Calculated properties

Within HSEsol, a (10-10) slab of indium mononitride (6.1 Å film) is found to have a calculated minimum direct band gap of 1.338 eV. In experiments on bulk InN (P63mc), the band gap is 0.68 eV (300 K, direct).